{"compound": "GeTeS glass (atomic ratio Ge:Te:S = 8:27:65)", "method": "r²SCAN+rVV10", "remark": "a learned potential made the glass", "density ρ [g cm⁻³]": 3.437, "Young's modulus [GPa]": 13.6, "mean coordination number ⟨r⟩": 2.22, "avg. bond length [Å]": 2.326, "formation energy [eV per atom]": 0.0337}
{"compound": "Si25.2Ba16.1O43.5N15.3 glass", "method": "r²SCAN+rVV10", "remark": "a learned potential made the glass", "density ρ [g cm⁻³]": 4.060, "Young's modulus [GPa]": 65.4, "mean coordination of the cations": 5.42, "avg. bond length [Å]": 2.315, "formation energy [eV per atom]": -2.64}
{"compound": "In21.3Sn10.3Zn7.9O60.5 glass", "method": "r²SCAN+rVV10", "remark": "a learned potential made the glass", "density ρ [g cm⁻³]": 6.681, "Young's modulus [GPa]": 108, "mean coordination of the cations": 5.48, "avg. bond length [Å]": 2.110, "formation energy [eV per atom]": -1.74}
{"compound": "GeSeS glass (atomic ratio Ge:Se:S = 17:63:20)", "method": "r²SCAN+rVV10", "remark": "a learned potential made the glass", "density ρ [g cm⁻³]": 3.743, "Young's modulus [GPa]": 11.7, "mean coordination number ⟨r⟩": 2.34, "avg. bond length [Å]": 2.323, "formation energy [eV per atom]": -0.0700}
{"compound": "Ta14.8Al12.2Hf5.9O67.1 glass", "method": "r²SCAN+rVV10", "remark": "a learned potential made the glass", "density ρ [g cm⁻³]": 6.832, "Young's modulus [GPa]": 122, "mean coordination of the cations": 5.41, "avg. bond length [Å]": 1.947, "formation energy [eV per atom]": -3.21}
{"compound": "amorphous Si93Al7 oxynitride with 61% N", "method": "r²SCAN+rVV10", "remark": "a learned potential made the glass", "density ρ [g cm⁻³]": 2.873, "Young's modulus [GPa]": 181, "mean coordination of the cations": 4.02, "avg. bond length [Å]": 1.718, "formation energy [eV per atom]": -1.71}
{"compound": "amorphous Hf39Zr36La25 oxynitride with 6% N", "method": "r²SCAN+rVV10", "remark": "a learned potential made the glass", "density ρ [g cm⁻³]": 7.138, "Young's modulus [GPa]": 116, "mean coordination of the cations": 6.44, "avg. bond length [Å]": 2.230, "formation energy [eV per atom]": -3.59}
{"compound": "Si23.5Mg15Zr2O46.4N13.1 glass", "method": "r²SCAN+rVV10", "remark": "a learned potential made the glass", "density ρ [g cm⁻³]": 2.902, "Young's modulus [GPa]": 119, "mean coordination of the cations": 4.35, "avg. bond length [Å]": 1.851, "formation energy [eV per atom]": -2.57}
{"compound": "Hf24.6Si7.7Al4.4O47.5N15.8 glass", "method": "r²SCAN+rVV10", "remark": "a learned potential made the glass", "density ρ [g cm⁻³]": 7.619, "Young's modulus [GPa]": 140, "mean coordination of the cations": 5.37, "avg. bond length [Å]": 2.020, "formation energy [eV per atom]": -2.97}
{"compound": "amorphous Hf61Ta33Al6 oxide", "method": "r²SCAN+rVV10", "remark": "a learned potential made the glass", "density ρ [g cm⁻³]": 8.640, "Young's modulus [GPa]": 133, "mean coordination of the cations": 6.09, "avg. bond length [Å]": 2.055, "formation energy [eV per atom]": -3.45}
{"compound": "Hf24.2Ge4.9Nb3.6O67.3 glass", "method": "r²SCAN+rVV10", "remark": "a learned potential made the glass", "density ρ [g cm⁻³]": 7.929, "Young's modulus [GPa]": 123, "mean coordination of the cations": 6.00, "avg. bond length [Å]": 2.053, "formation energy [eV per atom]": -3.31}
{"compound": "amorphous Zr63Ti37", "method": "r²SCAN", "remark": "a learned potential made the glass", "density ρ [g cm⁻³]": 5.925, "mean coordination number ⟨r⟩": 12.2, "avg. bond length [Å]": 3.094, "formation energy [eV per atom]": 0.137}
{"compound": "TiN glass (atomic ratio Ti:N = 66:34)", "method": "r²SCAN", "remark": "a learned potential made the glass", "density ρ [g cm⁻³]": 4.799, "mean coordination number ⟨r⟩": 10.6, "avg. bond length [Å]": 2.616, "formation energy [eV per atom]": -1.15}
{"compound": "NiCoP glass (atomic ratio Ni:Co:P = 69:25:6)", "method": "r²SCAN", "remark": "a learned potential made the glass", "density ρ [g cm⁻³]": 8.725, "mean coordination number ⟨r⟩": 12.1, "avg. bond length [Å]": 2.468, "formation energy [eV per atom]": 0.0412}
{"compound": "FeBP glass (atomic ratio Fe:B:P = 69:15:16)", "method": "r²SCAN", "remark": "a learned potential made the glass", "density ρ [g cm⁻³]": 6.907, "mean coordination number ⟨r⟩": 11.5, "avg. bond length [Å]": 2.463, "formation energy [eV per atom]": -0.0929}
{"compound": "amorphous Ge24Sb20Te56", "method": "r²SCAN+rVV10", "remark": "a learned potential made the glass", "density ρ [g cm⁻³]": 5.686, "Young's modulus [GPa]": 23.1, "mean coordination number ⟨r⟩": 2.84, "avg. bond length [Å]": 2.808, "formation energy [eV per atom]": 0.0294}
{"compound": "amorphous Al48Hf31Si16La5 oxide", "method": "r²SCAN+rVV10", "remark": "a learned potential made the glass", "density ρ [g cm⁻³]": 5.433, "Young's modulus [GPa]": 131, "mean coordination of the cations": 5.20, "avg. bond length [Å]": 1.958, "formation energy [eV per atom]": -3.36}
{"compound": "Si34.4Zr7O10N48.6 glass", "method": "r²SCAN+rVV10", "remark": "a learned potential made the glass", "density ρ [g cm⁻³]": 3.473, "Young's modulus [GPa]": 203, "mean coordination of the cations": 4.30, "avg. bond length [Å]": 1.831, "formation energy [eV per atom]": -1.46}
{"compound": "GeSbTeSe glass (atomic ratio Ge:Sb:Te:Se = 11:9:56:24)", "method": "r²SCAN+rVV10", "remark": "a learned potential made the glass", "density ρ [g cm⁻³]": 5.284, "Young's modulus [GPa]": 16.4, "mean coordination number ⟨r⟩": 2.42, "avg. bond length [Å]": 2.668, "formation energy [eV per atom]": -0.00180}
{"compound": "amorphous Co60P20Ta11Cr9", "method": "r²SCAN", "remark": "a learned potential made the glass", "density ρ [g cm⁻³]": 9.309, "mean coordination number ⟨r⟩": 12.0, "avg. bond length [Å]": 2.545, "formation energy [eV per atom]": -0.157}
{"compound": "Ti20.3Ta9.8Si1.6O68.3 glass", "method": "r²SCAN+rVV10", "remark": "a learned potential made the glass", "density ρ [g cm⁻³]": 5.189, "Young's modulus [GPa]": 104, "mean coordination of the cations": 5.55, "avg. bond length [Å]": 1.935, "formation energy [eV per atom]": -3.18}
{"compound": "In11.9Ga9.6Al9.2Sn7.7O61.5 glass", "method": "r²SCAN+rVV10", "remark": "a learned potential made the glass", "density ρ [g cm⁻³]": 5.686, "Young's modulus [GPa]": 129, "mean coordination of the cations": 5.16, "avg. bond length [Å]": 1.998, "formation energy [eV per atom]": -2.16}
{"compound": "In27.8Ga8.6Zn4.5O59.1 glass", "method": "r²SCAN+rVV10", "remark": "a learned potential made the glass", "density ρ [g cm⁻³]": 6.517, "Young's modulus [GPa]": 108, "mean coordination of the cations": 5.31, "avg. bond length [Å]": 2.100, "formation energy [eV per atom]": -1.81}
{"compound": "SiAsSbTe glass (atomic ratio Si:As:Sb:Te = 16:29:12:43)", "method": "r²SCAN+rVV10", "remark": "a learned potential made the glass", "density ρ [g cm⁻³]": 4.991, "Young's modulus [GPa]": 21.8, "mean coordination number ⟨r⟩": 2.79, "avg. bond length [Å]": 2.609, "formation energy [eV per atom]": 0.0452}
{"compound": "GeSbTe glass (atomic ratio Ge:Sb:Te = 20:13:67)", "method": "r²SCAN+rVV10", "remark": "a learned potential made the glass", "density ρ [g cm⁻³]": 5.663, "Young's modulus [GPa]": 23.2, "mean coordination number ⟨r⟩": 2.70, "avg. bond length [Å]": 2.789, "formation energy [eV per atom]": 0.0441}
{"compound": "Hf27.9Zr4La1.7O66.4 glass", "method": "r²SCAN+rVV10", "remark": "a learned potential made the glass", "density ρ [g cm⁻³]": 8.761, "Young's modulus [GPa]": 140, "mean coordination of the cations": 6.44, "avg. bond length [Å]": 2.133, "formation energy [eV per atom]": -3.71}
{"compound": "amorphous Si84Al10P6 oxide", "method": "r²SCAN+rVV10", "remark": "a learned potential made the glass", "density ρ [g cm⁻³]": 2.260, "Young's modulus [GPa]": 66.6, "mean coordination of the cations": 4.00, "avg. bond length [Å]": 1.627, "formation energy [eV per atom]": -2.94}
{"compound": "SbTeSe glass (atomic ratio Sb:Te:Se = 11:55:34)", "method": "r²SCAN+rVV10", "remark": "a learned potential made the glass", "density ρ [g cm⁻³]": 5.441, "Young's modulus [GPa]": 19.9, "mean coordination number ⟨r⟩": 2.37, "avg. bond length [Å]": 2.719, "formation energy [eV per atom]": 0.0427}
{"compound": "amorphous Ti50Si34Zr16 oxide", "method": "r²SCAN+rVV10", "remark": "a learned potential made the glass", "density ρ [g cm⁻³]": 3.537, "Young's modulus [GPa]": 98.2, "mean coordination of the cations": 4.99, "avg. bond length [Å]": 1.874, "formation energy [eV per atom]": -3.22}
{"compound": "Si28.8B7.7O52.1N11.4 glass", "method": "r²SCAN+rVV10", "remark": "a learned potential made the glass", "density ρ [g cm⁻³]": 2.265, "Young's modulus [GPa]": 78.5, "mean coordination of the cations": 3.76, "avg. bond length [Å]": 1.607, "formation energy [eV per atom]": -2.48}
{"compound": "amorphous Zr56Hf44 oxide", "method": "r²SCAN+rVV10", "remark": "a learned potential made the glass", "density ρ [g cm⁻³]": 7.278, "Young's modulus [GPa]": 142, "mean coordination of the cations": 6.55, "avg. bond length [Å]": 2.126, "formation energy [eV per atom]": -3.68}
{"compound": "FeTaSi glass (atomic ratio Fe:Ta:Si = 67:19:14)", "method": "r²SCAN", "remark": "a learned potential made the glass", "density ρ [g cm⁻³]": 9.703, "mean coordination number ⟨r⟩": 12.6, "avg. bond length [Å]": 2.648, "formation energy [eV per atom]": -0.0257}